Simulation summary

At the DFT (PBEsol) level, monoclinic (P21/c) HfO2 with Al on 3.12% of the cation sites and Ta on 3.12% of the cation sites (stress-free, one quasi-random Hf30AlTaO64 cell) (remark: not checked against measurements) shows an energy above the polar orthorhombic phase (Pca2_1) of -63.4 meV per formula unit.

According to DFT (r2SCAN), Co diffusion via vacancies in Ta₂AlC (P6₃/mmc, No. 194) (on Al's site, paired with a vacancy of Al) (remark: this method missed its lab check; a lower path may be missing) has an activation energy for diffusion with a frozen-in vacancy concentration of 1.00 eV.

At the LAK on r2SCAN geometries level, a Zn atom (bonded to 4 O at 1.88 to 2.19 Å) in amorphous In-Ga-Zn oxide (In:Ga:Zn = 1:1:4) (defect-free, quenched sample 4) (remark: such values missed their lab check; a learned potential made the glass) shows a C_Q (e²qQ/h) of ⁶⁷Zn of -32.0 MHz.

At the r2SCAN+rVV10 level, the etch step (*N)2(*NH)SiBr + H2O(g) → (*N)2SiBr(OH)···*NH2 (H2O adding across the Si-N back bond (to *NH)) on β-Si3N4(0001) with 6.0 NH2 and 6.0 NH per nm² (1.50 nm² cell) shows a Si-O distance at the transition state (a bond that the reaction forms) of 1.97 Å, a N-H distance at the transition state (a bond that the reaction forms) of 1.30 Å, an oxygen–hydrogen separation in the transition state for the bond that breaks of 1.16 angstrom and a TS imaginary frequency (lower bound) of 1017 cm^-1.

At the RPBE-D3//r2SCAN+rVV10 level, AlMeCl2 adsorbed on Si(100)-(2×1), with one Cl on each dimer atom (coverage 0.85 per nm², intact) (remark: not checked against measurements; counts from the monomer, though the vapour can be largely dimers; at best metastable, as a reacted form is lower in r2SCAN+rVV10) shows a binding energy to the surface (negative if bound) of -0.31 eV.

At the scalar-relativistic r2SCAN level, a pair of neutral W and Bi atoms in vacuum (lowest electronic state found, spin-unrestricted) shows a spin-squared expectation value ⟨S²⟩ at 0.45 Å of 1.76, a spin-squared expectation value ⟨S²⟩ at 0.5 Å of 0.75, a spin-squared expectation value ⟨S²⟩ at 0.6 Å of 0.75, a spin-squared expectation value ⟨S²⟩ at 0.7 Å of 0.75, a spin-squared expectation value ⟨S²⟩ at 0.8 Å of 0.75 and a spin-squared expectation value ⟨S²⟩ at 0.9 Å of 0.75.

According to RPBE//rev-vdW-DF2, the H-transfer step from adsorbed CH₃CCH₃ to the W(110) surface, CH₃CCH₃* → CH₃CCH₂* + H* (remark: not checked against measurements) has a ΔrE for separately adsorbed species of -1.17 eV.

According to DD-PBE0 on HSE06 geometries, Sb on Ga's site in wurtzite GaN (P63mc) (charge +1, spin 1/2, about C3v symmetry, nucleus: Ga with 4 N at 1.95 Å, 3.05 Å from the atom with the most spin) has a nuclear quadrupole coupling constant (NQCC) of gallium-69 of 1.56 MHz and a spin-up minus spin-down electron count in the atom's Voronoi cell of 0.002 electrons.

At the HISS level, a vacancy of Hf in HfSiO4 (I41/amd) (net spin 1 μB at charge +1 and 0 μB at charge 0) (remark: such barriers missed their lab check, and real ones can be far lower) shows an Eb,p (classical, CC diagram, q = 0 before capture) of 0.00 eV and a Marcus barrier height for hole trapping at the defect with charge 0 of 0.00 eV.

According to optB88-vdW//rev-vdW-DF2, the reaction CH₃C(CH)CHC(CH₃)CH₂O* + O* → CH₃C(C)CHC(CH₃)CH₂O* + OH* on the Ru(0001) surface (remark: not checked against measurements) has a ΔrE for separately adsorbed species of 0.34 eV.

At the CCSD(T)//ωB97X-D3(BJ) level, the reaction InCl(NH₂)₂(g) + e⁻ → InCl(NH₂)⁺(g) + NH₂⁻(g) + e⁻ (remark: not checked against measurements) shows a 0 K thermochemical threshold energy of 9.76 eV.

At the rev-vdW-DF2//r2SCAN+rVV10 level, HfCl4 adsorbed on a full inhibitor layer of bis(dimethylamino)dimethylsilane (bound by SiMe2(NMe2)2 + H* → SiC4H12N* + C2H7N; 2.1 per nm²), less one molecule per cell, on amorphous SiO₂ with 4.1 OH per 100 Å² of surface (1.45 nm² cell) (remark: not checked against measurements; one patch of a glass that a learned potential made; the reference layer relaxed to a lower form; the slab has a lower form) shows a molecular adsorption energy, E(surface + molecule) − E(surface) − E(molecule) of -0.82 eV.

According to r2SCAN+rVV10, Cl on Sb's site in free-standing monolayer antimonene (buckled honeycomb) (remark: depends on the cell's size; the same atoms are lower as another defect; not checked against measurements) has a formation energy for charge state q = 0, with μ_Sb from solid Sb and the other species referenced to Cl₂ gas of -0.27 eV and a formation energy when neutral (with Sb from the monolayer itself and the rest from the elements) of -0.08 eV.

At the HSE06 on r2SCAN geometries level, an In atom (bonded to 6 O; 2.62 Å from the defect) at interstitial H (charge +1; as a hydroxyl; nearest metals In at 2.6 Å, Ga at 2.6 Å, In at 3.0 Å, Ga at 3.0 Å and Zn at 3.5 Å) in amorphous InGaZnO4 of low density (5.53 g/cm³) (remark: such values missed their lab check, which had only other elements; a learned potential made the glass; includes a lasting rearrangement of the glass) shows a ¹¹⁵In NMR quadrupolar coupling parameter C_Q of 198 MHz.

According to transition-state theory on HSE06-D3(BJ)//r2SCAN+rVV10, the reaction GeH3* + H* → GeH2* + H2(g) (elimination from an adsorbed fragment; the group's H leaves with the other site's H) at the two atoms of one dimer (Ge-GeH3 and Ge-H) on otherwise H-covered Si(001)-2×1 (2.36 nm² cell) (remark: not checked against measurements; may be too high, as the path was followed without spin) has a base-10 logarithm of the barrier-crossing rate constant in s⁻¹ at 400 °C of -1.9, a base-10 logarithm of the barrier-crossing rate constant in s⁻¹ at 600 °C of 1.8, a base-10 logarithm of the barrier-crossing rate constant in s⁻¹ at 800 °C of 4.2 and a base-10 logarithm of the barrier-crossing rate constant in s⁻¹ at 1000 °C of 5.8.

According to hybrid DFT (HSE06), interstitial hydrogen near the interface between amorphous Al₂O₃ and the underlying amorphous InGa₃Zn₂O₈ (0.9 Å into the amorphous InGa3Zn2O8 from interface 1, bonded to 1 O at charge +1, bonded to 1 Ga + 1 Zn at charge -1) (remark: one site in one model; its depth differs with its charge) has a net spin moment, q = -1 of 0.00 μ_B, a nearest-neighbor distance of the H atom, to Ga, charge state -1 of 1.773 angstrom and an IAO charge on the hydrogen atom (q = -1) of -0.31 e.